Compound; Symmetry; Case; Theory; Remark; Result
V2SbS; R3m; -; PBEsol; without LO-TO splitting; highest optical phonon frequency at Γ 409 1/cm
BaSrPdZn; R3m; -; optB86b-vdW; doubtful; mean Fermi velocity ⟨vF⟩ 3.111 10⁵ m/s
Zn₂SnGeP₄; I4̄; -; HSE06; -; heat of formation -0.26 eV/atom
Ca₂RhCuGa; Imm2; at 1 GPa; r2SCAN; -; lowest optical phonon frequency at Γ (imaginary shown as negative) 104.6 1/cm
AgRhS₂; R3̄m; -; HSE06; -; calculated Eg^dir 2.241 eV
α-Zn₂V₂O₇; C2/c; +0.75% shear strain between [010] and [100]; r2SCAN+D3(BJ); -; calculated Eg^dir 2.895 eV
Cs2RbKH4; Cmmm; -; AM05; -; excess enthalpy over a mechanical mixture of Cmmm Rb₃KH₄ and Cmmm Cs₃KH₄ 10.56 meV atom⁻¹
C15 NbCr₂; -; +2.4% uniaxial strain along [110]; TASK; -; average DOS within approximately ±0.2 eV of the Fermi level 0.932 states/eV per atom